amorphous mixed oxide of indium, gallium and zinc in the atomic proportions 2:1:1, O atom (bonded to 1 In, 1 Ga and 1 Zn; 2.93 Å from the defect) at an O vacancy with one H 2.3 Å away (charge -1; as H on metal; the missing O was bonded to 1 In and 2 Ga; the metals nearest to the vacant site are Ga at 1.7 Å, In at 1.7 Å, Ga at 2.2 Å, Zn at 3.2 Å and In at 3.2 Å) by DFT-r2SCAN (remark: not checked against measurements; a learned potential made the glass; it may ionize in a larger cell; metals trap two of the electrons, and in HSE06 such forms are almost never as stable as charge +1; without the cell's charged background, about 0.2 eV higher per unit of positive charge; with the core hole its sign may differ) => initial-state O 1s binding-energy shift (relative to its element's mean in the defect-free film) 0.06 eV, initial-state O 1s binding-energy shift (relative to the same atom without the defect) -0.07 eV
gallium zinc oxide (amorphous, 2 Ga per 1 Zn), O atom (bonded to 2 Ga and 1 Zn; 3.58 Å from the defect) at interstitial H (charge +1; as a hydroxyl; nearest metals Ga at 2.4 Å, Ga at 2.6 Å, Zn at 2.6 Å, Ga at 2.6 Å and Zn at 3.2 Å) by DFT-r2SCAN (remark: not checked against measurements; a learned potential made the glass; without the cell's charged background, about 0.2 eV higher per unit of positive charge; with the core hole its sign may differ) => initial-state O 1s binding-energy shift (relative to its element's mean in the defect-free film) 0.14 eV, initial-state O 1s binding-energy shift (relative to the same atom without the defect) 0.18 eV
amorphous InGaZnO4 of low density (5.24 g/cm³), O atom (bonded to 3 Ga and 1 Zn; to 2 Ga and 1 Zn without the defect; 2.71 Å from the defect) at an O vacancy with one H 2.6 Å away (charge -1; as H on metal; the missing O was bonded to 2 In and 2 Zn; the metals nearest to the vacant site are In at 1.6 Å, In at 2.0 Å, Zn at 2.2 Å, Zn at 2.3 Å and Ga at 3.4 Å) by DFT-r2SCAN (remark: not checked against measurements; a learned potential made the glass; metals trap two of the electrons, and in HSE06 such forms are almost never as stable as charge +1; without the cell's charged background, about 0.2 eV higher per unit of positive charge; with the core hole its sign may differ) => initial-state O 1s binding-energy shift (relative to its element's mean in the defect-free film) 0.29 eV, initial-state O 1s binding-energy shift (relative to the same atom without the defect) 0.18 eV
indium gallium oxide (amorphous, 2 In per 1 Ga), O atom (bonded to 3 In; 2.75 Å from the defect) at an O vacancy (charge +2; the missing O was bonded to 4 In; nearest metals In at 2.2 Å, In at 2.3 Å, In at 2.3 Å, In at 2.5 Å and In at 3.6 Å) by DFT-r2SCAN (remark: not checked against measurements; a learned potential made the glass; without the cell's charged background, about 0.2 eV higher per unit of positive charge; with the core hole its sign may differ) => initial-state O 1s binding-energy shift (relative to its element's mean in the defect-free film) -0.03 eV, initial-state O 1s binding-energy shift (relative to the same atom without the defect) 0.66 eV
gallium zinc oxide (amorphous, 1 Ga per 5 Zn), O atom (bonded to 1 Ga and 2 Zn; 2.56 Å from the defect) at an O vacancy holding one H (charge -1; as H on metal; the missing O was bonded to 1 Ga and 3 Zn; nearest metals Ga at 1.7 Å, Zn at 1.8 Å, Zn at 2.3 Å, Zn at 2.6 Å and Zn at 3.1 Å) by DFT-r2SCAN (remark: not checked against measurements; a learned potential made the glass; it may ionize in a larger cell; metals trap two of the electrons, and in HSE06 such forms are almost never as stable as charge +1; without the cell's charged background, about 0.2 eV higher per unit of positive charge; with the core hole its sign may differ) => initial-state O 1s binding-energy shift (relative to its element's mean in the defect-free film) -0.51 eV, initial-state O 1s binding-energy shift (relative to the same atom without the defect) -0.19 eV
amorphous mixed oxide of indium, gallium and zinc in the atomic proportions 1:1:4, O atom (bonded to 1 In, 1 Ga and 1 Zn; 2.92 Å from the defect) at interstitial H (charge +1; as a hydroxyl; nearest metals Zn at 2.3 Å, Ga at 2.6 Å, Ga at 2.7 Å, In at 2.9 Å and Zn at 2.9 Å) by DFT-r2SCAN (remark: not checked against measurements; a learned potential made the glass; without the cell's charged background, about 0.2 eV higher per unit of positive charge; with the core hole its sign may differ) => initial-state O 1s binding-energy shift (relative to its element's mean in the defect-free film) -0.32 eV, initial-state O 1s binding-energy shift (relative to the same atom without the defect) 0.13 eV
indium gallium oxide (amorphous, 3 In per 1 Ga), O atom (bonded to 4 In; 2.83 Å from the defect) at interstitial H (charge -1; as a hydroxyl; nearest metals Ga at 2.3 Å, In at 2.7 Å, In at 2.8 Å, In at 2.9 Å and In at 3.1 Å) by DFT-r2SCAN (remark: not checked against measurements; a learned potential made the glass; metals trap two of the electrons, and in HSE06 such forms are almost never as stable as charge +1; includes a lasting rearrangement of the glass; without the cell's charged background, about 0.2 eV higher per unit of positive charge; with the core hole its sign may differ) => initial-state O 1s binding-energy shift (relative to its element's mean in the defect-free film) 0.24 eV, initial-state O 1s binding-energy shift (relative to the same atom without the defect) -0.14 eV
indium zinc oxide (amorphous, 5 In per 1 Zn), O atom (bonded to 3 In; 3.22 Å from the defect) at an O vacancy holding two H (charge +2; as one H on metal and a hydroxyl; the missing O was bonded to 2 In and 1 Zn; nearest metals Zn at 1.8 Å, In at 2.2 Å, In at 2.5 Å, In at 3.4 Å and In at 3.4 Å) by DFT-r2SCAN (remark: not checked against measurements; a learned potential made the glass; without the cell's charged background, about 0.2 eV higher per unit of positive charge; with the core hole its sign may differ) => initial-state O 1s binding-energy shift (relative to its element's mean in the defect-free film) 0.07 eV, initial-state O 1s binding-energy shift (relative to the same atom without the defect) 0.03 eV
amorphous mixed oxide of indium, gallium and zinc in the atomic proportions 1:4:1, O atom (bonded to 2 Ga and 2 Zn; 2.56 Å from the defect) at interstitial H (charge -1; as a hydroxyl; nearest metals Ga at 2.3 Å, Ga at 2.4 Å, Ga at 2.6 Å, Ga at 2.7 Å and Ga at 2.8 Å) by DFT-r2SCAN (remark: not checked against measurements; a learned potential made the glass; metals trap two of the electrons, and in HSE06 such forms are almost never as stable as charge +1; includes a lasting rearrangement of the glass; without the cell's charged background, about 0.2 eV higher per unit of positive charge; with the core hole its sign may differ) => initial-state O 1s binding-energy shift (relative to its element's mean in the defect-free film) 0.22 eV, initial-state O 1s binding-energy shift (relative to the same atom without the defect) -0.13 eV
indium gallium oxide (amorphous, 1 In per 2 Ga), O atom (neighbours Ga at 1.87 Å (which has 4 O), Ga at 2.02 Å (3 O), In at 2.10 Å (5 O), In at 2.34 Å (6 O); 2.65 Å from the defect) at an O vacancy holding two H (charge 0; as two H on metals; the missing O was bonded to 2 Ga; nearest metals Ga at 1.7 Å, Ga at 1.9 Å, Ga at 2.6 Å, In at 3.4 Å and In at 3.5 Å) by DFT-r2SCAN (remark: not checked against measurements; a learned potential made the glass; includes a lasting rearrangement of the glass; with the core hole its sign may differ) => initial-state O 1s binding-energy shift (relative to its element's mean in the defect-free film) 0.75 eV, initial-state O 1s binding-energy shift (relative to the same atom without the defect) 0.72 eV
gallium zinc oxide (amorphous, 1 Ga per 1 Zn), O atom (bonded to 2 Ga and 1 Zn; to 2 Ga and 2 Zn without the defect; 2.68 Å from the defect) at interstitial H (charge +1; as a hydroxyl; nearest metals Zn at 2.3 Å, Zn at 2.4 Å, Zn at 2.4 Å, Zn at 2.6 Å and Ga at 3.6 Å) by DFT-r2SCAN (remark: not checked against measurements; a learned potential made the glass; without the cell's charged background, about 0.2 eV higher per unit of positive charge; with the core hole its sign may differ) => initial-state O 1s binding-energy shift (relative to its element's mean in the defect-free film) -0.04 eV, initial-state O 1s binding-energy shift (relative to the same atom without the defect) -0.24 eV
amorphous mixed oxide of indium, gallium and zinc in the atomic proportions 2:3:1, O atom (neighbours Ga at 1.92 Å (which has 4 O), Ga at 1.93 Å (4 O), Zn at 2.22 Å (4 O), Zn at 2.25 Å (4 O); 1.72 Å from the defect) at an O vacancy (charge +2; the missing O was bonded to 2 Ga and 1 Zn; nearest metals Ga at 2.0 Å, Zn at 2.1 Å, Zn at 2.7 Å, Ga at 3.2 Å and Ga at 3.2 Å) by DFT-r2SCAN (remark: not checked against measurements; a learned potential made the glass; includes a lasting rearrangement of the glass; without the cell's charged background, about 0.2 eV higher per unit of positive charge; with the core hole its sign may differ) => initial-state O 1s binding-energy shift (relative to its element's mean in the defect-free film) 1.32 eV, initial-state O 1s binding-energy shift (relative to the same atom without the defect) 1.05 eV
indium gallium oxide (amorphous, 1 In per 5 Ga), O atom (neighbours Ga at 1.80 Å (which has 4 O), Ga at 1.80 Å (4 O); 2.68 Å from the defect) at an O vacancy with one H 3.2 Å away (charge -1; as H on metal; the missing O was bonded to 3 Ga; the metals nearest to the vacant site are Ga at 1.6 Å, In at 1.8 Å, Ga at 2.1 Å, Ga at 3.1 Å and Ga at 3.4 Å) by DFT-r2SCAN (remark: not checked against measurements; a learned potential made the glass; metals trap two of the electrons, and in HSE06 such forms are almost never as stable as charge +1; without the cell's charged background, about 0.2 eV higher per unit of positive charge; with the core hole its sign may differ) => initial-state O 1s binding-energy shift (relative to its element's mean in the defect-free film) -0.86 eV, initial-state O 1s binding-energy shift (relative to the same atom without the defect) -1.37 eV
amorphous In-Ga-Zn oxide (In:Ga:Zn = 1:1:2), O atom (of a hydroxyl; neighbours Ga at 2.07 Å (which has 5 O), In at 2.12 Å (4 O); H at 0.979 Å; 0.98 Å from the defect) at interstitial H (charge +1; as a hydroxyl; nearest metals Ga at 2.5 Å, In at 2.6 Å, In at 2.7 Å, Ga at 2.9 Å and Zn at 3.0 Å) by DFT-r2SCAN (remark: not checked against measurements; a learned potential made the glass; without the cell's charged background, about 0.2 eV higher per unit of positive charge; with the core hole its sign may differ) => initial-state O 1s binding-energy shift (relative to its element's mean in the defect-free film) 0.81 eV, initial-state O 1s binding-energy shift (relative to the same atom without the defect) 1.07 eV